Task: estimate the PET-MAD-S 1.6 (machine-learned potential) result for delafossite copper(I) aluminate [R-3m, rhombohedral] (-2% uniaxial strain along [0001]).
Answer: energy relative to the unstrained cell 7.120 meV/atom and uniaxial stress, positive in tension -11.54 GPa

Task: estimate the PET-OMAD-S (machine-learned potential) result for ZrTiTa2N4 [Pmm2, orthorhombic] (-2% biaxial strain in the (001) plane).
Answer: energy relative to the unstrained cell 14.98 meV/atom and mean in-plane stress, positive in tension -11.67 GPa

Task: estimate the r2SCAN result for Cs3NaTe4 [Immm, orthorhombic] (+1.6% uniaxial strain along [001], other dimensions held).
Answer: energy relative to the unstrained cell 0.985 meV/atom and uniaxial stress, positive in tension 0.434 GPa

Q: What does MACE-MPA-0 (machine-learned potential) give for Hf2TiRu [P4/mmm, tetragonal] (+1.5% biaxial strain in the (001) plane)?
A: The energy relative to the unstrained cell is 5.457 meV/atom and the mean in-plane stress, positive in tension is 3.108 GPa.

Task: estimate the PET-OMat-S (machine-learned potential) result for In7PAs4Sb2 [R3m, rhombohedral] (+3% biaxial strain in the (10-10) plane).
Answer: energy relative to the unstrained cell 14.05 meV/atom and mean in-plane stress, positive in tension 2.349 GPa

Task: estimate the SevenNet-l3i5+D3(BJ) (machine-learned potential) result for Hg4STe3 [P-43m, cubic] (+1.5% biaxial strain in the (001) plane).
Answer: energy relative to the unstrained cell 1.048 meV/atom and mean in-plane stress, positive in tension 0.340 GPa

Task: estimate the PET-MAD-S 1.6 (machine-learned potential) result for B3 beryllium telluride (+2.4% uniaxial strain along [110], other dimensions held).
Answer: energy relative to the unstrained cell 4.502 meV/atom and uniaxial stress, positive in tension 2.556 GPa

Task: estimate the GFN1-xTB (tight binding) result for Al5InP2As4 [P3m1] (-1% uniaxial strain along [1-100]).
Answer: energy relative to the unstrained cell 0.511 meV/atom and uniaxial stress, positive in tension -0.727 GPa

Q: What does PBEsol give for RhNi2Cu2Al5 [P4mm, tetragonal] (+1% biaxial strain in the (001) plane) (remark: doubtful)?
A: The energy relative to the unstrained cell is 1.327 meV/atom.

Q: What does r2SCAN give for Ba4SnGeBi4 [Cm, monoclinic] (+1.2% biaxial strain in the (010) plane)?
A: The energy relative to the unstrained cell is 1.588 meV/atom and the mean in-plane stress, positive in tension is 0.623 GPa.

Q: What does PBEsol give for Rb2HgF6 [Fm-3m] (-1.6% uniaxial strain along [001])?
A: The energy relative to the unstrained cell is -0.221 meV/atom and the uniaxial stress, positive in tension is 0.135 GPa.

Task: estimate the PET-OMat-S (machine-learned potential) result for TaNb10 [C2/m, monoclinic] (+1.5% biaxial strain in the (001) plane).
Answer: energy relative to the unstrained cell 2.505 meV/atom and mean in-plane stress, positive in tension 1.698 GPa

Task: estimate the r2SCAN result for In4BNP4 [R3m] (-3.6% uniaxial strain along [0001]).
Answer: energy relative to the unstrained cell 14.03 meV/atom and uniaxial stress, positive in tension -5.888 GPa

Q: What does MACE-MPA-0 (machine-learned potential) give for Na2CoNiO4 [C2/m, monoclinic] (+5.4% shear strain between [100] and [010])?
A: The energy relative to the unstrained cell is 4.975 meV/atom and the shear stress is 2.857 GPa.

Q: What does PBEsol give for InSbF6 [C2/m] (-1.5% uniaxial strain along [100])?
A: The energy relative to the unstrained cell is 0.635 meV/atom and the uniaxial stress, positive in tension is -0.268 GPa.

Q: What does bond-order (force field) give for wurtzite cadmium(II) telluride (+0.8% biaxial strain in the (10-10) plane)?
A: The energy relative to the unstrained cell is 0.845 meV/atom and the mean in-plane stress, positive in tension is 0.481 GPa.

Q: What does MACE-MPA-0 (machine-learned potential) give for Mn2Ir5Rh5 [Pmmm, orthorhombic] (+3% shear strain between [010] and [100])?
A: The energy relative to the unstrained cell is 7.531 meV/atom and the shear stress is 5.693 GPa.

Task: estimate the rev-vdW-DF2 result for GeAsSe [Pnna] (+4.5% uniaxial strain along [100]).
Answer: energy relative to the unstrained cell 6.945 meV/atom and uniaxial stress, positive in tension 2.023 GPa

Q: What does PET-OMat-S (machine-learned potential) give for Pd2Cu2Sn [C2/m, monoclinic] (+3% biaxial strain in the (001) plane, other dimensions held)?
A: The energy relative to the unstrained cell is 23.14 meV/atom and the mean in-plane stress, positive in tension is 7.518 GPa.

Task: estimate the MACE-MPA-0 (machine-learned potential) result for ZnSiP2 [Pna21] (+1.5% uniaxial strain along [100]).
Answer: energy relative to the unstrained cell 1.454 meV/atom and uniaxial stress, positive in tension 1.571 GPa

Task: estimate the MACE-MPA-0 (machine-learned potential) result for 4H-germanium carbide [P63mc, hexagonal] (-1.5% uniaxial strain along [0001]).
Answer: energy relative to the unstrained cell 3.050 meV/atom and uniaxial stress, positive in tension -5.331 GPa

Task: estimate the MACE-MPA-0 (machine-learned potential) result for BaIrGeO6 [P312] (-1% biaxial strain in the (0001) plane).
Answer: energy relative to the unstrained cell 1.762 meV/atom and mean in-plane stress, positive in tension -1.867 GPa

Task: estimate the SevenNet-0 (machine-learned potential) result for Zr2S3 [C2/m, monoclinic] (-2.25% uniaxial strain along [100], other dimensions held).
Answer: energy relative to the unstrained cell 4.420 meV/atom and uniaxial stress, positive in tension -3.092 GPa

Task: estimate the PET-OMat-S (machine-learned potential) result for Cr2TiTe2Se2 [Cm, monoclinic] (-1.5% uniaxial strain along [100], other dimensions held).
Answer: energy relative to the unstrained cell 1.261 meV/atom and uniaxial stress, positive in tension -1.256 GPa

Q: What does r2SCAN give for ilmenite-type LiNbO3 [R-3] (+3.6% shear strain between [1-100] and [0001])?
A: The energy relative to the unstrained cell is 0.979 meV/atom and the shear stress is 0.811 GPa.

Task: estimate the CHGNet 0.3.0 (machine-learned potential) result for double perovskite strontium copper tungstate (+1.5% biaxial strain in the (100) plane, other dimensions held).
Answer: energy relative to the unstrained cell 4.105 meV/atom and mean in-plane stress, positive in tension 3.235 GPa

Task: estimate the PBEsol result for V4Co5Sb5 [I-4] (+2% biaxial strain in the (100) plane, other dimensions held).
Answer: energy relative to the unstrained cell 13.82 meV/atom and mean in-plane stress, positive in tension 6.489 GPa

Task: estimate the EAM (force field) result for TaW3 [Immm, orthorhombic] (+3% biaxial strain in the (100) plane).
Answer: energy relative to the unstrained cell 39.88 meV/atom and mean in-plane stress, positive in tension 12.61 GPa

Q: What does PET-MAD-S 1.6+D3(BJ) (machine-learned potential) give for barium hexafluorostannate (BaSnF6) [Fm-3m, cubic] (-1.6% biaxial strain in the (111) plane)?
A: The energy relative to the unstrained cell is 0.403 meV/atom and the mean in-plane stress, positive in tension is -0.215 GPa.

Task: estimate the EAM (force field) result for TiTaCo [Fmmm] (+4.5% biaxial strain in the (010) plane, other dimensions held).
Answer: energy relative to the unstrained cell 59.12 meV/atom and mean in-plane stress, positive in tension 12.41 GPa

Q: What does PBEsol give for dolomite-type MgCdC2O6 [R-3, rhombohedral] (-1.5% uniaxial strain along [11-20])?
A: The energy relative to the unstrained cell is 1.248 meV/atom and the uniaxial stress, positive in tension is -2.426 GPa.

Task: estimate the PET-OMat-S (machine-learned potential) result for CsAgS3 [C2/c, monoclinic] (+1% biaxial strain in the (001) plane).
Answer: energy relative to the unstrained cell 0.289 meV/atom and mean in-plane stress, positive in tension 0.152 GPa